1. AsIn (space group Fm-3m, cubic), in the InSb lattice: HSEsol calculated band gap 0.00 eV; vs expt.: unstrained AsIn (phase not stated): band gap = 0.36 eV (typical value)
2. BaGe2Ni (space group Cmcm, orthorhombic): HSE calculated band gap 0.00 eV
3. N2NbO6Sr4Ta (space group Amm2, orthorhombic): DD-PBE0 calculated band gap 1.97 eV
4. Mg2N3W (space group C2/c, monoclinic): rev-vdW-DF2 calculated band gap 0.00 eV
5. Al3Ca4Rh (space group Pmm2, orthorhombic), in the Ca4RhGa3 lattice: r²SCAN calculated band gap 0.00 eV
6. AlInNSb (space group P3m1, trigonal): DFT-LDA calculated band gap 0.00 eV
7. HfCoGe (space group Pnma), +4.5% biaxial strain in the (010) plane, other dimensions held: GGA-PBEsol calculated band gap 0.00 eV
8. V9O17 (space group P-1), +0.75% biaxial strain in the (001) plane: HSE (remark: doubtful: the run may have ended in a false, metastable or unconverged electronic or spin state) calculated band gap 0.00 eV
9. InGa2AlSb4 (space group P-42m): PBEsol+D3(BJ) (remark: doubtful: the gap is so narrow that the bands may be crossed or inverted) calculated band gap 0.03 eV
10. MoS3 (space group Cmcm): HISS calculated band gap 0.00 eV
11. Pd5CdSb (space group P4/mmm), on the lattice of Pd5InSb: HSE calculated band gap 0.00 eV
12. Ge2PdPt (space group Pmn2_1, orthorhombic), +0.75% isotropic strain within the (001) plane: HSE calculated band gap 0.00 eV
13. Hg2Mg3S4Se (space group R3m, rhombohedral), +1.5% [11-20]/[0001] shear strain: GGA-PBEsol calculated band gap 0.53 eV
14. F6LiPbRb (space group P312, trigonal), in the RbLiGeF6 lattice: optB86b-vdW calculated band gap 3.97 eV
15. GaPt2S3 (space group Cm, monoclinic), in the Ni2GaS3 lattice: HSE calculated band gap 0.00 eV
16. C6H8B2Te4 (space group P-1, triclinic), 0.5 GPa: GLLB-SC calculated band gap 2.43 eV
17. tetragonal InTe2Tl: GLLB-SC calculated band gap 1.26 eV; vs expt.: band gap = 0.86 eV (indirect)
18. rhombohedral Lu6MoO12, uniaxially strained by -3% along [0001]: rMS-RPBEl calculated band gap 2.02 eV
19. C10H12N2O8S2 (space group P-1, triclinic): HSE06+D3(BJ) calculated band gap 5.12 eV
20. Hf2Pt3SSe9 (space group Cm): HSE06+D3 calculated band gap 1.07 eV
21. MoNiPtV (space group Pmmm, orthorhombic): MS-PBEl calculated band gap 0.00 eV
22. As2Sn2Te5 (space group P3m1, trigonal), ordering with P3m1 symmetry, 21% of pairs unlike: r²SCAN+rVV10 calculated band gap 0.00 eV
23. Hg3Mg2SSeTe3 (space group C222_1, orthorhombic), in the Mg2Cd3SeSTe3 lattice: TPSSh calculated band gap 0.94 eV
24. Sn3SeTe2 (space group P-3m1), +1% uniaxial strain along [0001]: WC calculated band gap 0.00 eV